Computed values

Sc5P4O in I4; SOGGA11; DOS within ~0.4 eV of EF 0.221 states/eV per atom
RbLi2AsCl6 in R-3; SevenNet-l3i5+D3(BJ) (machine-learned potential); ΔHf -1.5 eV per atom
RbAgSiF6 in P312, neutral native F interstitial (F_{i}), supercell of 27 atoms; PBEsol; net μ_spin per cell 1 Bohr magnetons; largest single-site spin moment (m_max) 0.281 Bohr magnetons
In6AsSb5 in P1, Pb at the In position (Pb_{In}) (site 3 of 6), 1 of 18 replaced; BEEF-vdW (remark: doubtful: it includes the strain energy of another functional's geometry); ΔE_sub 0.6 eV
Rb2MnHgCl6 in Fm-3m, (100) surface, 7.2 Å film; PBEsol (remark: not the ground state); largest single-site spin moment (m_max) 2.842 Bohr magnetons
Ti2CoGa3 in P6_3/mmc, (10-10) surface plane, 8.7 Å slab; r2SCAN; DOS within ~0.2 eV of EF 0.545 states/eV per atom; electron spin polarization in an energy window around EF 3.25 %; largest single-site spin moment (m_max) 1.053 Bohr magnetons
Mg2Pt6B in P4/mmm, neutral O interstitial (O_{i}), 36 atoms per supercell, pure elements as reference; SCAN+rVV10 (remark: doubtful: it includes the strain energy of another functional's geometry); formation energy E_f -0.6 eV
chalcopyrite-type zinc germanium phosphide, Ir at the Zn position (Ir_{Zn}), 1 of 8 replaced; DD-RSH-CAM; theoretical largest spacing between adjacent energy levels near the Fermi level 0.484 eV; theoretical highest occupied to lowest unoccupied eigenvalue gap 0.000 eV; largest single-site spin moment (m_max) 0.340 Bohr magnetons [measured: undoped ZnGeP2 (chalcopyrite, I-42d): band gap 2.2 eV (0 K, direct)]
BaPdSb2 in P2_1/m, neutral Pd vacancy (V_{Pd}), 32 atoms per supercell, pure elements as reference; PBEsol; formation energy E_f 1.4 eV
YSc2Al6 in P6/mmm, (10-10) surface plane, 20.1 Å slab; r2SCAN; average distance from each atom to its closest neighbor 2.733 Å; film thickness (nucleus to nucleus) 18.26 Å; separation of the closest pair of atoms 2.541 Å
ZnPSeS2, neutral Se-on-P antisite in a sheet, 30-atom cell; HSE06 (remark: doubtful: the cell, or its vacuum, may be too small for this result); theoretical largest spacing between adjacent energy levels near the Fermi level 0.279 eV; theoretical highest occupied to lowest unoccupied eigenvalue gap 0.000 eV
RbKGeF6 in P3m1; WC (remark: doubtful: it includes the strain energy of another functional's geometry); mixing enthalpy with respect to P-3m1 K2GeF6 and P-3m1 Rb2GeF6 2.591 meV per atom